According to r²SCAN, Si (space group #227) (under a constant hydrostatic pressure of 4 GPa, in shear on (111) along [11-2], other stresses relaxed, stress and strain counted from the hydrostatic state) has a Si–Si distance for the most elongated Si–Si neighbor pair under 0% shear strain of 2.326 Å, a Si–Si distance for the most elongated Si–Si neighbor pair under 1.4% shear strain of 2.329 Å, a Si–Si distance for the most elongated Si–Si neighbor pair under 3.5% shear strain of 2.334 Å, a Si–Si distance for the most elongated Si–Si neighbor pair under 7% shear strain of 2.341 Å, a Si–Si distance for the most elongated Si–Si neighbor pair under 10.5% shear strain of 2.348 Å and a Si–Si distance for the most elongated Si–Si neighbor pair under 14% shear strain of 2.352 Å.